O vacancy with added H near the amorphous Al2O3/amorphous SiO2 interface (5.2 Å into the amorphous Al2O3 from interface 1) was studied in r2SCAN (remark: one site in one model; shallow levels aren't counted; the passivant doesn't stay bonded at the defect; includes a wider rearrangement of the stack; its depth differs with its charge), where its stable charge state at the a-Al2O3 VBM equals 3 e and its stable charge state at the CBM of amorphous Al2O3 equals 1 e.